{"compound": "reaction Hf(CH3O)(MeCp)2(NH)* → Hf(CH3OH)(MeCp)2N* on Hf/N-terminated HfN(100)", "method": "rev-vdW-DF2", "remark": "this method puts whole depositions too far uphill", "surface reaction energy ΔE, each adsorbate in its own cell [eV]": 1.83}
{"compound": "polar orthorhombic (Pca21) Hf0.5Zr0.5O2 with S on 1.56% of the anion sites", "system": "stress-free, one quasi-random Hf16Zr16O63S cell, uniform polarization reversal through the tetragonal structure", "method": "DFT-LDA", "remark": "not checked against measurements", "ferroelectric switching barrier [meV per formula unit]": 69.6, "relative energy of the reversed state (initial state = 0, dopants not redistributed) [meV per formula unit]": 1.6, "Ps = ΔP/2 along the c axis [μC/cm²]": 58.8}
{"compound": "a Si vacancy near the interface of SiO2 on relaxed Si0.75Ge0.25(001)", "system": "7.9 Å into the Si0.75Ge0.25 from interface 1, at a site bonded to 1 Ge + 3 Si", "method": "r2SCAN meta-GGA", "remark": "one site in one model; a nearby site is lower; a lower state of another sort isn't counted; the defect moves or rebonds away from this site; the same calculation in HSE06 missed its lab check", "U_eff = E(q+1) + E(q−1) − 2E(q) at q = -2 [eV]": 0.65}
{"compound": "the reaction CH3CH2OH* → CH3CH2O* + H* on Rh(111) precovered with 3.0 CH2CHCH2 per nm²", "system": "1.01 nm² cell", "method": "RPBE//rev-vdW-DF2", "remark": "any barrier to entering the layer is left out", "ETS relative to the gas-phase reactant [eV]": 1.33}
{"compound": "In-Ga-O in the amorphous phase (In:Ga at. ratio 1:1)", "system": "O atom (bonded to 2 In and 1 Ga; 2.91 Å from the defect) at interstitial H (charge -1; as H on metal; nearest metals In at 1.8 Å, In at 2.0 Å, Ga at 3.1 Å, Ga at 3.5 Å and Ga at 3.7 Å)", "method": "LAK on r2SCAN geometries", "remark": "such values missed their lab check; a learned potential made the glass; usually not the lowest form at this charge", "electric quadrupole coupling constant C_Q of the O-17 nucleus [MHz]": 4.06}
{"compound": "amorphous In2O3", "system": "reaction In-O + NH3 → In-NH2 + H-O of one molecule with one In-O bond, at one 2.15 Å bond picked for a low product, with the attacked In bonded to 6 O, and the leaving O to 4 In at angles of 95°, 103° and 124° to the bond, at the transition state", "method": "r2SCAN+rVV10", "remark": "a learned potential made the glass; other bonds change too; leaves out any barrier to the bond's final parting", "imaginary vibrational frequency with the remaining glass atoms frozen [1/cm]": 330, "distance of the departing oxygen atom from the attacked indium atom [Å]": 2.81, "In(attacked)–N(molecule) distance [Å]": 2.22, "distance between the attacking molecule's nitrogen and the transferring hydrogen [Å]": 1.15, "separation between the departing oxygen and the hydrogen being transferred [Å]": 1.28}
{"compound": "amorphous In-Ga-Zn oxide (In:Ga:Zn = 2:3:1)", "system": "O atom (neighbours Ga at 1.84 Å (which has 4 O), Ga at 1.89 Å (5 O), Zn at 1.94 Å (4 O)), defect-free, quenched sample 3, 1 eV broadening, energy scale calibrated to ZnO's measured peak", "method": "LAK with a full core hole on r2SCAN geometries", "remark": "not checked against measurements; a learned potential made the glass", "cross section at the 1st of 2 maxima in the O K-edge NEXAFS spectrum [Mb]": 1.55, "O K-edge absorption cross section at the 2nd of 2 peaks [Mb]": 0.42}
{"compound": "Pb2ZrTiO6", "space_group": "No. 160", "system": "titanium-site gadolinium (GdTi)", "method": "r2SCAN meta-GGA", "remark": "this charge state isn't settled", "dNN(Gd–O) at q = 0 [Å]": 2.19, "Gd dopant offset from the lattice site at q = 0 [Å]": 0.02, "dNN(Gd–O) at q = -1 [Å]": 2.16, "Gd dopant offset from the lattice site at q = -1 [Å]": 0.01}
{"compound": "In-Ga-O in the amorphous phase (In:Ga at. ratio 1:5)", "system": "O atom (bonded to 1 In and 2 Ga at 1.83 to 2.09 Å), pristine structure from quench run 6", "method": "r2SCAN with semicore states", "remark": "such values missed their lab check; a learned potential made the glass", "electric quadrupole coupling constant C_Q of the O-17 nucleus [MHz]": 5.28}
{"compound": "solid Ni(tmeda)(acac)2", "system": "molecular crystal, space group Pc, 2 formula units per primitive cell", "method": "r2SCAN+rVV10//rev-vdW-DF2", "remark": "the same calculation in rev-vdW-DF2 missed its lab check on differences between like compounds; melting and decomposition are ignored", "base-10 logarithm of the vapor pressure in Pa at 25 °C": -3.2, "base-10 logarithm of the vapor pressure in Pa at 50 °C": -1.6, "base-10 logarithm of the vapor pressure in Pa at 100 °C": 1.1, "base-10 logarithm of the vapor pressure in Pa at 150 °C": 3.1, "sublimation point at 1 Torr [K]": 398}
{"compound": "interstitial hydrogen near the 4H-SiC(1-100)/SiO2 interface", "system": "5.6 Å deep in the amorphous SiO2 measured from interface #2, number of O bonds 1 for charge +1 e and 1 for charge -1 e", "method": "TASK", "remark": "one site in one model; a metastable level in HSE06; the H stays a proton, with its electrons on the stack's own atoms; the same calculation in HSE06 missed its lab check", "Et − Ev (+1/0), 4H-SiC [eV]": 2.14}
{"compound": "alpha-Ga2O3", "space_group": "No. 167", "system": "oxygen-site arsenic (AsO), charge state +5, off-site As (interstitial–vacancy-like), free-carrier scattering neglected, defect concentration 1×10²⁰ cm⁻³", "method": "r2SCAN + T-matrix and Boltzmann transport", "remark": "this method missed its lab check on dopants that give free carriers; the defect's scattering is probably a little low; rough, as a distortion around the defect is nearly unstable", "κL (⊥ c, 300 K) [W m⁻¹ K⁻¹]": 8.37, "c-axis lattice thermal conductivity κL at room temperature [W m⁻¹ K⁻¹]": 9.93}
{"compound": "HfZrO4", "space_group": "No. 7", "system": "oxygen-site sulfur (SO), 1Hf+2Zr-coordinated O site (mean 2.11 Å), net spin polarization 0 μB in the 0 charge state and 1 μB in the -1 charge state, 0 state taken in its metastable configuration", "method": "HISS", "remark": "from an extrapolated curve; such values missed their lab check", "Franck–Condon relaxation energy in charge state -1 after a vertical transition from charge state 0 [eV]": 0.71, "HR factor, q = -1, starting at the q = 0 geometry": 15}
{"compound": "WN", "space_group": "No. 221", "system": "K_{i} diffusion", "method": "PBEsol on r2SCAN geometries", "remark": "not checked against measurements", "migration barrier in all three dimensions [eV]": 3.99, "solution energy at the highest saddle point, relative to bulk K [eV]": 9.70}
{"compound": "initially clean m-ZrO2(001) after O → 2 Br exchange at 2.8 O/nm² (rearranged structure)", "system": "A = 1.07 nm² per surface cell", "method": "r2SCAN+rVV10", "remark": "a rebuilt layer, which a real surface needn't reach", "initial-state mean Bader charge of the surface zirconium atoms that go on to bond 2 added Br [e]": 2.61, "post-modification mean Bader charge of surface Zr bound to 2 added Br [e]": 2.56, "mean Zr–O back-bond length before modification, for back bonds that stay intact, surface Zr bonded to 2 of the added Br [Å]": 2.133, "mean bond distance from surface Zr carrying 2 added Br to its back-bonded O neighbours, intact bonds, after modification [Å]": 2.129}
{"compound": "the reaction SiH3Cl* → SiH3* + Cl* on Si-terminated NbSi2(10-12) precovered with 7.8 CH3 per nm²", "system": "1.53 nm² cell", "method": "r2SCAN+rVV10//rev-vdW-DF2", "remark": "the same calculation in rev-vdW-DF2 missed its lab check on clean surfaces' barriers; the surface itself rearranges; the layer rearranges into a higher form than its reference, and a lower one may exist; the barrier may be too high, as the path starts above the reactants' lowest state; may include a further rebuilding of the surface; the barrier may be too low, as DFT didn't follow the whole path", "activation energy (Ea) relative to the adsorbed reactant state [eV]": 0.94, "reverse barrier referenced to the products adsorbed separately [eV]": 1.30}
{"compound": "Ni at the coincidence interface of Mo(110) with N-terminated TiN(111)", "system": "one solute atom per 0.98 nm², matched at 14:13 surface cells, rotated by 0.8°, TiN strained by 0.2% and -2.7%", "method": "r2SCAN meta-GGA", "remark": "not checked against measurements; an idealized interface, with no sites tried inside the TiN; the fracture surfaces are metastable", "E_seg^FS, solute from a bulk substitutional site in Mo to the Mo fracture surface (negative = binding) [eV]": -1.14}
{"compound": "pre-reaction complex of the gas-phase ligand exchange BBr3 + Al(C2H5)3 → BBr2CH2CH3 + Al(C2H5)2Br", "system": "spin-zero state", "method": "PW6B95-D3(BJ)//ωB97X-D3(BJ)", "remark": "not checked against measurements", "H_rel (298 K, separated reactants as zero) [kJ mol⁻¹]": -27.3}
{"compound": "wurtzite GaN", "system": "beryllium interstitial defect paired with gallium-site aluminum (Be_{i}–Al_{Ga}), charge +2, atom: Be with 3 N at 1.67 to 1.68 Å, 1 Al at 2.24 Å and 5 Ga at 2.26 to 2.59 Å, part of the defect", "method": "r2SCAN meta-GGA", "Be Bader charge q (ground state) [e]": 1.68}
{"compound": "free-standing slab model of the anatase (I41/amd) TiO2 (101) surface containing 6 cation layers", "system": "unpassivated slab, 2×1 in-plane supercell, 1 La in place of Ti and 1 H interstitial per 39 Å², dopants in the outermost cation plane", "method": "one-shot HSE06 on r2SCAN+rVV10 orbitals and geometries", "remark": "not checked against measurements; one-shot gaps come out too wide in this compound; the k-mesh can miss a band edge", "surface electron affinity on the side of the slab closer to the dopants [eV]": 1.97, "far-side electron affinity [eV]": 4.26, "calculated energy band gap (counting any surface states) [eV]": 4.12}
{"compound": "F-43m phase of GaAs with Sc-for-Ga substitution at 6.25% of the Ga positions (doping level 1.4×10²¹ cm⁻³)", "system": "neutral dopants on a regular lattice, r2SCAN cell of the dopant-free crystal, SOC off", "method": "LAK on r2SCAN geometries", "remark": "the same calculation in HSE06 missed its lab check", "calculated doping-induced change in the separation of the host-like conduction and valence band edges [eV]": 0.269}
{"compound": "Si-CH3-capped amorphous SiO2 with 4.1 groups per nm²", "system": "one impact of a neutral 25 eV Xe atom, incident along the normal, on a line that passes 0.98 Å from H 1.2 Å above the top and 1.54 Å from H 1.4 Å above the top, slab at 0 K", "method": "r2SCAN meta-GGA", "remark": "not checked against measurements; a longer run might end differently; one trajectory, not a mean; a learned potential made the glass", "residual energy change of the relaxed slab with the Xe and everything it emitted, at rest, versus the pristine slab and the isolated projectile [eV]": 1.62}
{"compound": "thermal ALD of IrSi on Si-terminated IrSi(011) (axes b < a < c) from IrCp(CO)2, then SiH2Cl2", "system": "doses: 10 Pa for 2 s then 100 Pa for 10 s, with 5 s purges", "method": "a mean-field microkinetic model on r2SCAN+rVV10//rev-vdW-DF2 (worse than guessing on published processes)", "remark": "this model missed its lab check; growth from the precursor alone may be false; the precursor already loosens a ligand as it lands; the model has no sink for the precursor's carbon, so any that stays limits growth; some by-products' volatility is assumed; no growth of IrSi; that may be false, as this functional puts deposition too far uphill", "net Ir loading per cycle at T = 200 °C [atoms/nm²]": 0.00, "net Si loading per cycle at T = 200 °C [atoms/nm²]": 0.00}
{"compound": "rutile TiO2", "space_group": "No. 136", "system": "titanium-site tungsten (WTi), charge 0, spin 1, about Cs symmetry, nucleus: Ti with 6 O at 1.99 to 2.06 Å, with the most spin", "method": "DD-PBE0 on HSE06 geometries", "spin density integrated over the atom's Voronoi cell [electrons]": 0.625}